Formula  Symmetry  System  Theory  Result
GeSe  -  ultrathin sheet  PBE  lowest optical phonon at the zone centre (negative if imaginary) 73.42 cm⁻¹
KLaSn2O6  P4/mmm  -2% uniaxial strain along [001]  PBE+D3  computed smallest direct gap 1.916 eV
Ir2Pt2GeSi3  Pm  +1% [100] uniaxial strain  vdW-DF  density of states within about 0.2 eV of the Fermi level 0.157 states/eV per atom
lithium tantalum niobium oxide Li2TaNbO6  R3  1.5 GPa  r2SCAN  hole mass (harmonic mean over directions) 2.093 m_e